With r2SCAN-D4//ωB97X-D3(BJ), we obtain for the gas-phase dissociative ionization e⁻ + SnCl3(dmae) → SnCl3⁺ + dmae + 2 e⁻ (dmae: 2-dimethylaminoethoxo) (remark: not checked against measurements) a thermochemical threshold energy at 0 K of 12.07 eV.